crystal	symmetry	functional	computed VBM–CBM gap [eV]	observed
Rb2NaZnCl5	Cmc21, No. 36	HSE	4.71	-
Au4Sn	C2/m, No. 12	HSE	0.00	-
Sr3FeTiO7	I4mm, No. 107	HSE	0.00	-
La4NBr5	C2/m, No. 12	HSE	0.00	-
RbK2NpO5	Immm	HSE	3.16	-
Ba2Se3	C2/m, No. 12	HSE	2.07	-
C8H14N2O7	P-1, No. 2	HSE	5.60	-
CaNi	Pnma	r²SCAN	0.00	-
Ba6Co25S27	P-1, No. 2	HSE	0.95	-
KMgZnBr5	C2/c, No. 15	HSE	4.77	-
SrCuOSe	P63mc	HSE	0.00	-
Rb3La2YSe6	C2/m, No. 12	HSE	2.93	-
MoTe2	Cmce	HSE	1.34	MoTe2 (P63/mmc): band gap = 1.04 eV (unstrained, layered flake in photodetector)
Ba4MnRuO8	Cmmm, No. 65	HSE	1.88	-
KYCuBr5	C2/c, No. 15	HSE	3.63	-
LaMgAgGa	F-43m, No. 216	r²SCAN	0.00	-
Ni3O(OH)4	P-3m1, No. 164	HSE	4.67	-
BaCoNpO5	C2/c	HSE	2.48	-
AmAu4	I4/mmm	r²SCAN	0.00	-
Ca2ScNbO6	P21/c	HSE	4.91	-
YPtIn5	P4/mmm	r²SCAN	0.00	-
ZnV2O4	P1, No. 1	HSE	2.46	-
LaFeIrGe2	I-4m2	HSE	0.00	-
Fe5Pt6Zn	C2/m, No. 12	r²SCAN	0.00	-
Zr2Fe3Ga4	Fmmm, No. 69	r²SCAN	0.00	-
Li2UZr2Se6	C2/m, No. 12	r²SCAN	0.00	-
Ta2Co3Au2	R-3m, No. 166	r²SCAN	0.00	-
LuNi2O4	Fd-3m, No. 227	HSE	0.00	-
CmCH	C2/m, No. 12	HSE	0.00	-
LaIrPdSn2	P21/m, No. 11	HSE	0.00	-
InAl2CrSe6	C2/c, No. 15	HSE	1.58	-
ZrNiSn (zirconium nickel tin)	P63mc, No. 186	HSE	0.00	ZrNiSn (half-Heusler, F-43m): band gap = 0.66 eV (single crystal, ARPES)